DFT results

Compound	Space group	Theory	Remark	Orbital moment of the most magnetic element [μB]
cubic TaFe	Pm-3m	PBEsol	-	0.039
orthorhombic Ni5Ag3	Cmmm	r²SCAN	doubtful	0.062